DFT results

HSE06 hybrid DFT run on La₂RuPt₃P₄ in P-4m2, No. 115, neutral P self-interstitial, 30-atom cell, μ_i = μ_i(pure element) (remark: doubtful: it includes the strain energy of another functional's geometry) finished: formation energy = 1.5 eV
DFT-LDA run on K4OBr2 in I4/mmm, neutral H interstitial, 35-atom cell, from the pure elements (remark: doubtful: it includes the strain energy of another functional's geometry) finished: formation energy = -0.5 eV
TM run on Zn₆InGa₈ in R-3, No. 148, neutral vacancy on the Ga sublattice (next to 6 Ga, 1 In and 3 Zn), 30-atom cell, μ_i = μ_i(pure element) (remark: doubtful: it includes the strain energy of another functional's geometry) finished: formation energy = 0.5 eV
DFT-LDA run on InGaSSe in R3m, No. 160, neutral In antisite on the Se site (next to 3 In), 32-atom cell, μ_i = μ_i(pure element) (remark: doubtful: it includes the strain energy of another functional's geometry) finished: formation energy = 2.4 eV
r2SCAN meta-GGA run on Ba2Pt3ZnSi4 in P-4m2, neutral Zn-on-Pt antisite (5-fold site), 30-atom cell, from the pure elements finished: formation energy = 1.6 eV
HSE06 hybrid DFT run on In₅Ga₃Te₈ in I4/mmm, No. 139, neutral vacancy on the In sublattice (site 1 of 2), 32-atom cell, μ_i = μ_i(pure element) (remark: doubtful: it includes the strain energy of another functional's geometry) finished: formation energy = 0.5 eV
DFT-LDA run on Pd₅BiSe in P4/mmm, No. 123, neutral vacancy on the Bi sublattice, 28-atom cell, μ_i = μ_i(pure element) (remark: doubtful: it includes the strain energy of another functional's geometry) finished: formation energy = 3.1 eV
HSE06 hybrid DFT run on MgRh2Ni in I-4m2, neutral Mg-on-Rh antisite (site 1 of 2), 32-atom cell, from the pure elements (remark: doubtful: it includes the strain energy of another functional's geometry) finished: formation energy = -0.4 eV
DFT (PBEsol) run on Ta₆Nb in R-3, No. 148, neutral Nb antisite on the Ta site, supercell size: 35 atoms, chemical potential limit: Ta-rich (remark: doubtful: the reference from which the result counts may be unsound) finished: formation energy = -0.1 eV
DFT (PBEsol) run on BaOsFeO₆ in P312, No. 149, neutral Ar interstitial defect, 27-atom cell, μ_i = μ_i(pure element) (remark: doubtful) finished: formation energy = 2.7 eV
PET-OMat-S (machine-learned potential) run on RuCu₈Al₃ in P3m1, No. 156, neutral vacancy on the Al sublattice (next to 13 Cu and 1 Ru), 48-atom cell, μ_i = μ_i(pure element) finished: formation energy = 2.2 eV
HSE06 hybrid DFT run on orthorhombic Ga₂Se₃, neutral Se self-interstitial, supercell size: 45 atoms, chemical potential limit: Se-rich (remark: doubtful: it includes the strain energy of another functional's geometry) finished: formation energy = 1.7 eV
PET-OMat-S (machine-learned potential) run on La₂ScZrAs₄ in P2/m, No. 10, neutral vacancy on the La sublattice (site 2 of 2), 32-atom cell, μ_i = μ_i(pure element) finished: formation energy = 4.2 eV
WC run on ScInN2 in C2/c, neutral N interstitial, 32-atom cell, from the pure elements (remark: doubtful: it includes the strain energy of another functional's geometry) finished: formation energy = 3.1 eV
DFT (PBEsol) run on InGa6AlN8 in P3m1, neutral Ga vacancy (site 1 of 6), 48-atom cell, from the pure elements finished: formation energy = 7.6 eV
r2SCAN+rVV10 run on CdCrF₆ in R-3, No. 148, neutral Cr antisite on the Cd site, 32-atom cell, μ_i = μ_i(pure element) finished: formation energy = -3.1 eV
rVV10 run on HfTi₄S₁₀ in P-3m1, No. 164, neutral vacancy on the S sublattice (site 5 of 5), 45-atom cell, μ_i = μ_i(pure element) finished: formation energy = 3.7 eV
r2SCAN+SOC run on Nb₅Mn in P4/mmm, No. 123, neutral vacancy on the Nb sublattice (next to 4 Mn and 10 Nb), supercell size: 24 atoms, chemical potential limit: Nb-rich (remark: doubtful: it includes the strain energy of another functional's geometry) finished: formation energy = 3.7 eV
DFT (PBEsol) run on RuRhPtAl₃ in Amm2, No. 38, neutral Rh antisite on the Pt site, 24-atom cell, μ_i = μ_i(pure element) finished: formation energy = -0.2 eV
PET-OMat-S (machine-learned potential) run on Hf₂TaNb₃C₆ in P-3m1, No. 164, neutral vacancy on the Nb sublattice (site 1 of 2), 36-atom cell, μ_i = μ_i(pure element) finished: formation energy = 5.3 eV
DFT (PBEsol) run on HgZn₂STe₂ in P3m1, No. 156, neutral vacancy on the Te sublattice (next to 3 Hg and 1 Zn), 24-atom cell, μ_i = μ_i(pure element) finished: formation energy = 0.9 eV
HSE06 hybrid DFT run on Sc₂PbZrO₆ in R3, No. 146, neutral vacancy on the Sc sublattice (site 2 of 2), 70-atom cell, μ_i = μ_i(pure element) finished: formation energy = 10.6 eV
DFT-LDA run on CaMg₂Zn₉ in C2/m, No. 12, neutral Ca antisite on the Mg site, 36-atom cell, μ_i = μ_i(pure element) (remark: doubtful: it includes the strain energy of another functional's geometry) finished: formation energy = -0.6 eV
LAK run on MgPb₂S₂Se in I4/mmm, No. 139, neutral vacancy on the Mg sublattice, 30-atom cell, μ_i = μ_i(pure element) (remark: doubtful: it includes the strain energy of another functional's geometry) finished: formation energy = 4.0 eV